| Crystal | Space group | System | Theory | d_min(Si–Si) at peak stress (neighbor pairs of the unstrained lattice) [Å] | Length of the longest original Si–Si bond at the stress maximum [Å] | min. Si-Al distance at max. stress (neighbors defined at zero strain) [Å] | Maximum Si–Al bond length at peak stress (bonds as defined in the unstrained crystal) [Å] |
|---|---|---|---|---|---|---|---|
| Si | Fd-3m | ordered alloy with Al on 1 of 16 Si sites, neutral Si15Al cell of symmetry F-43m, in tension along [111], other stresses relaxed | r2SCAN | 2.37 | 2.86 | 2.51 | 2.69 |